Simulation summary

We ran r2SCAN + T-matrix and Boltzmann transport on the P_O defect in magnesium monoxide (space group No. 225) (charge state -1, free-carrier scattering neglected, defect concentration 1 × 10²⁰ cm⁻³) (remark: this method missed its lab check on dopants that give free carriers; the defect's scattering is probably a little low) and found that its mean defect scattering rate of 2 THz phonons is 0.28 ns⁻¹, its mean defect scattering rate of 3 THz phonons is 2.0 ns⁻¹, its mean defect scattering rate of 4 THz phonons is 10 ns⁻¹, its mean defect scattering rate of 6 THz phonons is 320 ns⁻¹, its mean defect scattering rate of 8 THz phonons is 190 ns⁻¹ and its mean defect scattering rate of 12 THz phonons is 260 ns⁻¹.

We ran r2SCAN+rVV10 on one H2O molecule in amorphous SiO2 (OH/Si = 1/6, modeled as Si36O75H6) (single-cell bottleneck, center-to-nearest-atom distance 2.34 Å in the pristine glass, closest approach 2.34 Å between H and O) (remark: the glass is a bond-switching model; a lower path may be missing) and found that its hop length is 3.2 Å, its max net atomic shift over the hop (glass atoms only) is 0.7 Å, its single-jump Ea from the less stable side (coarser settings) is 0.27 eV and its energy barrier for that single jump from its lower-energy side at coarser settings is 0.32 eV.

We ran ωB97M-V//ωB97X-D3(BJ) on the gas-phase reaction Hf(CH3O)(MeCp)2(CH3) + C6H5OH → Hf(OC6H5)(CH3O)(MeCp)(CH3) + MeCpH (second reactant: a molecular model of a phenolic hydroxyl; surface modeled: an oxidised carbon mask, or a resist; MeCpH: 1-methylcyclopentadiene) (remark: not checked against measurements; part of the path wasn't followed, so the barrier may be higher) and found that its singlet TS enthalpy relative to isolated reactants (T = 298 K) is 52.7 kJ mol⁻¹.

When the W_Hf defect in monoclinic hafnium(IV) oxide (charge -1, spin 3/2, about C1 symmetry, nucleus: Hf with 7 O at 2.04 to 2.24 Å, 3.41 Å from the atom with the most spin) is calculated with DD-PBE0 on HSE06 geometries (remark: hardly checked against measurements for such a metal; the isotropic part lacks core polarization), the ¹⁷⁷Hf isotropic hyperfine parameter a_iso is 4.86 MHz and the ¹⁷⁷Hf anisotropic hyperfine parameter b (A∥ = a + 2b) is 0.13 MHz.

We ran scalar-relativistic r2SCAN on a pair of neutral Fe and Ga atoms in vacuum (lowest-energy spin-unrestricted solution found) (remark: spin-contaminated, so the true ground state's may differ) and found that its net unpaired electron count at an internuclear distance of 1.8 Å is 3, its net unpaired electron count at an internuclear distance of 2 Å is 3 and its net unpaired electron count at an internuclear distance of 2.2 Å is 3.

We ran r2SCAN+rVV10 on the reaction Si-N + HF → Si-F + H-N of one molecule with one Si-N bond in SiBCN glass (H atomic fraction 8%, model stoichiometry Si28B24N54C8H10) (at one 1.83 Å bond picked for a low product, with the attacked Si bonded to 3 N and 1 C, and the leaving N to 1 B and 2 Si at angles of 97° and 127° to the bond) (remark: the glass is a bond-switching model; this glass's gap and easiest reactions may be those of defects) and found that its ZPE correction to the energy of the reactant complex (relative to the isolated molecule and pristine glass) is 0.07 eV, its ZPE correction to the barrier measured from the separated reactants (free gas and empty glass) is -0.02 eV and its ZPE(products) − ZPE(free reactant molecule) − ZPE(empty glass) is 0.16 eV.

When the gas-phase reaction Pb(OMe)2 → Pb(OMe) + OMe is calculated with ωB97M-V//PBE0-D3(BJ) (remark: not checked against measurements), the bond-breaking enthalpy at 298 K is 263.5 kJ mol⁻¹, the reaction free energy at 298 K and 1 bar is 217 kJ mol⁻¹, the reaction free energy at 500 K and 1 bar is 183 kJ mol⁻¹ and the reaction free energy at 700 K and 1 bar is 149 kJ mol⁻¹.

When the Vac_Ru[0] defect in RuTi (space group No. 221) (referenced to elemental Ru) is calculated with PBEsol on rescaled r2SCAN geometries (remark: not checked against measurements), the formation enthalpy is 2.70 eV.